Calculated properties

crystal & space group & case & theory & remark & result \\
\hline
Al$_{3}$Rh$_{2}$Mn & #123 & +1.5% biaxial strain in (001), no Poisson relaxation & HISS & doubtful: the cell isn't fully relaxed & average DOS within approximately ±0.2 eV of the Fermi level 0.285 states/eV per atom; DOS spin polarization near E$_{F}$ -44.16 %; maximum atom-resolved spin moment 4.087 μ_B; E$_{strain}$ 4.194 meV per atom; average in-plane stress (tensile positive) 4.341 GPa \\
Sr2YLuAg2Se6 & Cm & - & PBEsol & - & K$_{0}$ 56 GPa \\
TiBa$_{2}$OS$_{3}$ & #71 & - & PBEsol+U & doubtful & ε$_{∞}$ (isotropic average) 7.518; directionally averaged long-wavelength refractive index 2.742 \\
MnNiP4 & P2/m & - & r2SCAN & - & calculated energy gap 0.00 eV \\
NbWS$_{2}$TeSe & #6 & - & r2SCAN+rVV10 & - & average DOS within approximately ±0.4 eV of the Fermi level 0.377 states/eV per atom; highest Γ-point phonon frequency of the simulation cell 398.7 cm^-1 \\
HfSrF$_{6}$ & #166 & - & LDA & doubtful & harmonic average of the effective mass of holes over crystal directions 2.843 mₑ \\
Al$_{3}$RhMg$_{2}$ & #166 & - & PBEsol & - & lowest zone-centre optic mode frequency (negative when imaginary) 97.04 cm^-1; ρ$_{ab}$ (phonon-limited, 300 K) 15.95 μΩ·cm; c-axis electron-phonon resistivity at 300 K 13.83 μΩ·cm; λ$_{e}$-ph 0.357; electronic MFP λ$_{e}$ (T = 300 K) 11.06 nm \\
Ga$_{2}$ZnPdCa & #119 & - & PBEsol & - & K$_{0}$ 77 GPa \\
As$_{4}$SeS$_{3}$Br$_{4}$ & #8 & - & SCAN & - & conduction-band effective mass 0.46 mₑ \\
platinum diphosphide & #15 & - & TPSS & doubtful: the gap is so narrow that the bands may be crossed or inverted & calculated energy gap 0.06 eV \\
CsCl-type ZnLu & - & - & LDA & - & average DOS within approximately ±0.2 eV of the Fermi level 0.905 states/eV per atom; average Fermi velocity 3.625 10⁵ m/s; Hill shear modulus 42.19 GPa; polycrystalline Young's modulus (Hill) 108.2 GPa; c$_{11}$ 115.5 GPa; c$_{12}$ 66.59 GPa \\
Al$_{5}$P$_{4}$Sb & #8 & - & PBEsol & doubtful & ε$_{∞}$ (isotropic average) 9.253; directionally averaged long-wavelength refractive index 3.042 \\
VTi$_{4}$ & #87 & - & SevenNet-l3i5 (machine-learned potential) & - & volume 16.4 Å^3/atom \\
InBPAs & Pmm2 & - & PBEsol & - & aggregate shear-wave velocity V$_{S}$ 2.880 km/s; elastic-constant Debye temperature T$_{D}$ 360.6 K \\
Sn$_{4}$SeTe$_{7}$ & #8 & - & rev-vdW-DF2 & - & volume 34.4 Å^3/atom \\
Y2Ag2Te & Amm2 & - & PBEsol & - & volume 25.5 Å^3/atom \\